Computed values

When an O atom (bonded to 2 Ga and 1 Zn at 1.82 to 1.99 Å) in InGaZnO4 (amorphous) (defect-free, melt-quenched sample 1) is calculated with HSE06 on r2SCAN geometries (remark: such values missed their lab check; a learned potential made the glass), the oxygen-17 quadrupolar coupling C_Q is 5.55 MHz. We ran LAK on r2SCAN geometries on an O atom (bonded to 4 Ga; 3.60 Å from the defect) at interstitial H (charge -1; as H on metal; nearest metals Ga at 1.6 Å, Ga at 2.3 Å, Ga at 2.6 Å, Ga at 2.7 Å and Ga at 3.1 Å) in Ga2O3 (amorphous) (remark: such values missed their lab check; a learned potential made the glass; usually not the lowest form at this charge; includes a lasting rearrangement of the glass; the sign means little, as η is near 1) and found that its oxygen-17 quadrupolar coupling C_Q is -2.92 MHz. When an O atom (bonded to 1 In and 2 Ga; 3.10 Å from the defect) at an O vacancy holding two H (charge 0; as two H on metals; the missing O was bonded to 1 In and 2 Ga; nearest metals Ga at 1.8 Å, In at 2.1 Å, Ga at 2.9 Å, Ga at 3.0 Å and Ga at 3.3 Å) in amorphous indium gallium oxide with an atomic In:Ga ratio of 1:1 is calculated with HSE06 on r2SCAN geometries (remark: such values missed their lab check; a learned potential made the glass; includes a lasting rearrangement of the glass), the oxygen-17 quadrupolar coupling C_Q is 5.94 MHz. We ran r2SCAN with semicore states on an O atom (bonded to 2 In and 1 Zn at 1.96 to 2.08 Å) in amorphous In-Ga-Zn-O (In:Ga:Zn = 4:2:3) (defect-free, melt-quenched sample 5) (remark: such values missed their lab check; a learned potential made the glass) and found that its oxygen-17 quadrupolar coupling C_Q is 3.74 MHz.